With EV93, we obtain for the trigonal MgPb₂S₂Se (112̄0) surface (P3m1) (8.1 Å thick film) an electron affinity (EA) of 2.5 eV. With r2SCAN+D3(BJ), we obtain for the rhombohedral ZnInPS (112̄0) surface (R3m) (8.0 Å thick film) an electron affinity (EA) of 3.7 eV. With DFT (LDA), we obtain for the tetragonal Ba₂GeO₄ (001) surface (I4/mmm) (12.9 Å thick film) an electron affinity (EA) of 1.2 eV. Calculations on the monoclinic SrCa₅O₆ (010) surface (C2/m) (15.4 Å thick film) with BLYP+D3(BJ) yield an electron affinity (EA) of 0.5 eV.